Simulation summary

LaMgO6RuSr (Pc)
functional: DFT (r2SCAN)
electron effective mass for density of states calculations: 18 m_e
conduction-band effective DOS at 300 K: 1.9e+21 cm⁻³
energy of the next same-spin conduction band above the lowest conduction band: 0.00 eV
hole eff. mass: 10 m_e
hole density-of-states effective mass: 12 m_e
hole effective density of states (Nv) at 300 K: 1.1e+21 cm⁻³

HfO4Sn (Cmmm)
functional: DFT (r2SCAN)
electron effective mass for density of states calculations: 0.37 m_e
conduction-band effective DOS at 300 K: 5.5e+18 cm⁻³
energy difference between the first and second conduction bands: 1.96 eV
hole eff. mass: 1.8 m_e
hole density-of-states effective mass: 1.8 m_e
hole effective density of states (Nv) at 300 K: 6e+19 cm⁻³

AsCaO5V (P21)
functional: DFT (r2SCAN)
electron effective mass for density of states calculations: 6.4 m_e
conduction-band effective DOS at 300 K: 4e+20 cm⁻³
energy of the next same-spin conduction band above the lowest conduction band: 0.00 eV
E_CBM(opposite spin) − E_CBM: 0.44 eV
hole eff. mass: 1.5 m_e
hole density-of-states effective mass: 4.6 m_e

C4H6CdO2S4 (C2/c)
functional: r2SCAN+rVV10
electron effective mass for density of states calculations: 5.1 m_e
conduction-band effective DOS at 300 K: 2.9e+20 cm⁻³
energy difference between the first and second conduction bands: 0.02 eV
hole eff. mass: 3.7 m_e
hole density-of-states effective mass: 6.1 m_e
hole effective density of states (Nv) at 300 K: 3.7e+20 cm⁻³

monoclinic Nd2O7Ti2 (P21)
functional: DFT (r2SCAN)
electron effective mass for density of states calculations: 2.8 m_e
conduction-band effective DOS at 300 K: 1.2e+20 cm⁻³
energy difference between the first and second conduction bands: 0.11 eV
hole eff. mass: 3.1 m_e
hole density-of-states effective mass: 3.4 m_e
hole effective density of states (Nv) at 300 K: 1.6e+20 cm⁻³

Cu3TeS3Br (R3m)
functional: DFT (r2SCAN)
electron effective mass for density of states calculations: 2.5 m_e
conduction-band effective DOS at 300 K: 9.8e+19 cm⁻³
energy difference between the first and second conduction bands: 0.00 eV
hole eff. mass: 1.5 m_e
hole density-of-states effective mass: 2.6 m_e
hole effective density of states (Nv) at 300 K: 1e+20 cm⁻³

P3SbSn2Zn2 (C2)
functional: r2SCAN+rVV10
electron effective mass for density of states calculations: 0.090 m_e
conduction-band effective DOS at 300 K: 6.7e+17 cm⁻³
energy difference between the first and second conduction bands: 0.61 eV
hole eff. mass: 0.30 m_e
hole density-of-states effective mass: 0.51 m_e
hole effective density of states (Nv) at 300 K: 9.1e+18 cm⁻³

Ca4O20Si4SnTi3 (P-1)
functional: DFT (r2SCAN)
electron effective mass for density of states calculations: 7.3 m_e
conduction-band effective DOS at 300 K: 5e+20 cm⁻³
energy difference between the first and second conduction bands: 0.01 eV
hole eff. mass: 4.9 m_e
hole density-of-states effective mass: 8.3 m_e
hole effective density of states (Nv) at 300 K: 6e+20 cm⁻³

Er2PbS4 (Pnma)
functional: DFT (r2SCAN)
electron effective mass for density of states calculations: 4.3 m_e
conduction-band effective DOS at 300 K: 2.2e+20 cm⁻³
energy difference between the first and second conduction bands: 0.00 eV
hole eff. mass: 1.8 m_e
hole density-of-states effective mass: 3.0 m_e
hole effective density of states (Nv) at 300 K: 1.3e+20 cm⁻³

BaCl6In2Sr (R3)
functional: r2SCAN+rVV10
electron effective mass for density of states calculations: 3.1 m_e
conduction-band effective DOS at 300 K: 1.4e+20 cm⁻³
energy difference between the first and second conduction bands: 0.18 eV
hole eff. mass: 2.1 m_e
hole density-of-states effective mass: 2.5 m_e
hole effective density of states (Nv) at 300 K: 9.8e+19 cm⁻³

ordered In1.5Ga0.5O3 (Cmc21)
functional: DFT (r2SCAN)
electron effective mass for density of states calculations: 0.20 m_e
conduction-band effective DOS at 300 K: 2.2e+18 cm⁻³
energy difference between the first and second conduction bands: 3.90 eV
hole eff. mass: 2.2 m_e
hole density-of-states effective mass: 4.5 m_e
hole effective density of states (Nv) at 300 K: 2.4e+20 cm⁻³

AuRhF6 (R-3)
functional: DFT (r2SCAN)
electron effective mass for density of states calculations: 7.3 m_e
conduction-band effective DOS at 300 K: 5e+20 cm⁻³
energy of the next same-spin conduction band above the lowest conduction band: 0.00 eV
E_CBM(opposite spin) − E_CBM: 1.71 eV
hole eff. mass: 2.7 m_e
hole density-of-states effective mass: 9.1 m_e

RbAgNiCl6 (P312)
functional: r2SCAN+U+rVV10
electron effective mass for density of states calculations: 14 m_e
conduction-band effective DOS at 300 K: 1.2e+21 cm⁻³
energy of the next same-spin conduction band above the lowest conduction band: 0.05 eV
hole eff. mass: 6.4 m_e
hole density-of-states effective mass: 13 m_e
hole effective density of states (Nv) at 300 K: 1.1e+21 cm⁻³

Br8Fe2Tl3 (P1)
functional: r2SCAN+U+rVV10
electron effective mass for density of states calculations: 22 m_e
conduction-band effective DOS at 300 K: 2.6e+21 cm⁻³
energy of the next same-spin conduction band above the lowest conduction band: 0.01 eV
hole eff. mass: 8.4 m_e
hole density-of-states effective mass: 7.0 m_e
hole effective density of states (Nv) at 300 K: 4.6e+20 cm⁻³

Er2K3Se6Y (C2/m)
functional: r2SCAN+rVV10
electron effective mass for density of states calculations: 1.4 m_e
conduction-band effective DOS at 300 K: 4e+19 cm⁻³
energy difference between the first and second conduction bands: 0.38 eV
hole eff. mass: 0.69 m_e
hole density-of-states effective mass: 1.4 m_e
hole effective density of states (Nv) at 300 K: 4e+19 cm⁻³

LiAgMnCl6 (P-31c)
functional: r2SCAN+U
electron effective mass for density of states calculations: 4.1 m_e
conduction-band effective DOS at 300 K: 2.1e+20 cm⁻³
energy of the next same-spin conduction band above the lowest conduction band: 0.00 eV
E_CBM(opposite spin) − E_CBM: 2.30 eV
hole eff. mass: 1.0 m_e
hole density-of-states effective mass: 2.2 m_e